First-principles data

amorphous SiO₂ with 4.1 Si-CH₃ groups/nm², O atom (in O4Ru; bonded to Ru, and to Si of the surface) of reacted RuO4 (turned into CH3O4Ru (with CH3 from the slab, on Si)), coverage 0.69 per nm² by r²SCAN ΔSCF on r²SCAN+rVV10 geometries (remark: its lab check passed, but had no case like this; one small patch, and a learned potential made the glass; other products may be lower) => O 1s core-electron binding energy (CEBE) from the adsorbate-free substrate's vacuum level on a scale anchored to one measured line 536.98 eV, O 1s binding energy shift relative to the substrate peak -0.36 eV, initial-state term of ΔE_B(O 1s) relative to the substrate line 0.34 eV, final-state (screening) contribution to the O 1s binding energy shift from the substrate line -0.70 eV